Computed values

When the initial uptake of HfCl4 after the inhibitor (dimethylamino)trimethylsilane (100 Pa; a full layer wherever it stays) on Si(100)-(2×1) with Cl-Si-Si-Cl dimers versus OH-terminated amorphous SiO₂ (4.1 groups/nm²) (under 10 Pa of precursor) is calculated with transition-state theory on rev-vdW-DF2//r2SCAN+rVV10 (no better than guessing on published processes) (remark: this method missed its lab check on sticking probabilities; first steps on ideal surfaces, not a film's selectivity; one patch of a glass that a learned potential made; the limits are for a further step that takes 1 s or no time; the slab has a lower form; this approach missed its lab check on selectivity; uptake on Cl-terminated Si is rough; uptake on SiO2 may be too high), the lower limit of log10 of the uptake rate on Cl-terminated Si over that on SiO2 (150 °C) is -22.6, the lower limit of log10 of the uptake rate on Cl-terminated Si over that on SiO2 (250 °C) is -20.4, the upper limit of log10 of the uptake rate on Cl-terminated Si over that on SiO2 (150 °C) is -12.9 and the upper limit of log10 of the uptake rate on Cl-terminated Si over that on SiO2 (250 °C) is -10.4.